Computed values

1. NbSe2, sheet, +2% uniaxial strain along a shortest lattice vector: PBEsol N(E) within ~0.2 eV of EF 0.871 states/eV per atom, energy relative to the unstrained structure 2.834 meV per atom, uniaxial membrane stress (negative in compression) 1.501 N/m
2. HfSeTe (P3m1, #156): optB88-vdW N(E) within ~0.2 eV of EF 0.169 states/eV per atom